{"formula": "Cs3CdGe2Br9", "sg": "P-3m1", "xc": "r2SCAN+rVV10", "NN Ge–Br separation [Å]": 2.74, "NN Cd–Br separation [Å]": 2.75, "NN Cs–Br separation [Å]": 3.87}
{"formula": "Tl2Au2P2Se6", "sg": "C2/m", "xc": "r2SCAN+rVV10", "NN P–Se separation [Å]": 2.16, "NN Au–Se separation [Å]": 2.43, "NN Tl–Se separation [Å]": 3.19}
{"formula": "CaLaNi", "sg": "Cmcm", "xc": "r2SCAN meta-GGA", "Ni–Ni nearest-neighbor distance [Å]": 2.65, "NN La–Ni separation [Å]": 2.91, "NN Ca–Ni separation [Å]": 3.34}
{"formula": "Li6MgH8", "sg": "Fm-3m", "xc": "r2SCAN meta-GGA", "NN Mg–H separation [Å]": 1.92, "NN Li–H separation [Å]": 2.04}
{"formula": "CaHoCuSe3", "sg": "Cmcm", "xc": "r2SCAN meta-GGA", "NN Cu–Se separation [Å]": 2.43, "NN Ho–Se separation [Å]": 2.83, "NN Ca–Se separation [Å]": 2.99}
{"formula": "ordered Cs0.5Li0.5MgCl3", "sg": "C2/c", "xc": "r2SCAN+rVV10", "NN Li–Cl separation [Å]": 2.32, "NN Mg–Cl separation [Å]": 2.32, "NN Cs–Cl separation [Å]": 3.39}
{"formula": "Hg(SeH)Br", "sg": "Cm", "xc": "r2SCAN+rVV10", "NN H–Se separation [Å]": 1.49, "NN H–Br separation [Å]": 2.46, "NN Hg–Br separation [Å]": 2.56}
{"formula": "Cs2RbPuCl6", "sg": "P21/c", "xc": "r2SCAN+rVV10", "NN Pu–Cl separation [Å]": 2.71, "NN Rb–Cl separation [Å]": 3.14, "NN Cs–Cl separation [Å]": 3.44}
{"formula": "NaAcS2", "sg": "I41/amd", "xc": "r2SCAN+rVV10", "NN Ac–S separation [Å]": 2.98, "NN Na–S separation [Å]": 2.98}
{"formula": "Cs2RaNb2O7", "sg": "C2/m", "xc": "r2SCAN meta-GGA", "NN Nb–O separation [Å]": 1.83, "NN Ra–O separation [Å]": 2.89, "NN Cs–O separation [Å]": 2.92}
{"formula": "Rb2KUBr6", "sg": "C2/m", "xc": "r2SCAN+U", "NN U–Br separation [Å]": 2.92, "NN K–Br separation [Å]": 3.20, "NN Rb–Br separation [Å]": 3.45}
{"formula": "Y3Mg3NiPt2", "sg": "P-62m", "xc": "r2SCAN meta-GGA", "NN Mg–Ni separation [Å]": 2.66, "NN Mg–Pt separation [Å]": 2.86, "NN Y–Pt separation [Å]": 2.99}